Simulation summary

With HSE06-D3(BJ), we obtain for the band of the O-H stretch of hydrogen-bonded OH bonded to Hf and Si (one mode per cell) at the reacting site before the step O-HfBr3* + NH3 → O-HfBr2(NH2)* + HBr (earlier: HfBr4 binds at O-H and loses Br as HBr) on hydroxylated (101) face of α-cristobalite SiO2 with 4.9 OH nm⁻² present as single silanols (1.6 nm² cell) (remark: not checked against measurements) an absolute IR intensity A per cell (E-field perpendicular to the surface) of 0.0 km/mol.